DFT results

[RPBE at r2SCAN's lattice] α-quartz SiO2 (P3221), C on O's site next to C on Si's site, charge +1, C1 symmetry, local vibrational mode: the 3rd highest of 3 (remark: its lab check passed, but had no case like this; may lie within the host's longitudinal optical band): harmonic wavenumber = 1249 cm⁻¹
[DFT-PBEsol] (0001) surface of β-Si3N4 bearing 6.0 NH2 and 6.0 NH per square nanometer, band of the symmetric N-H stretch of NH2 bonded to Si (2 modes per cell) at the reacting site after the step N-H* + Hf(NMe2)4 → N-Hf(NMe2)3* + HNMe2, 1.5 nm² supercell (remark: such values missed their lab check in r2SCAN+rVV10; the product may have lower forms): mean harmonic wavenumber weighted by IR intensity = 3394 cm⁻¹
[DFT-r2SCAN] diamond cubic Si (Fd-3m), C on Si's site next to In on Si's site, charge -1, C3v symmetry, local vibrational mode: the highest of 2, 2-fold degenerate: harmonic wavenumber = 667 cm⁻¹, harmonic vibrational frequency (64-site supercell, single k-point) = 664 cm⁻¹, harmonic LVM frequency (defect carbon as ¹³C instead of ¹²C) = 646 cm⁻¹
[RPBE at r2SCAN's lattice] monoclinic HfO2 (P21/c), In on Hf's site next to N on O's site, charge +4, at a 3-fold site of O, C1 symmetry, local vibrational mode: the 2nd highest of 3, mainly a stretch of O-N (remark: its lab check passed, but had no case like this; the structure may be metastable in r2SCAN): harmonic wavenumber = 1122 cm⁻¹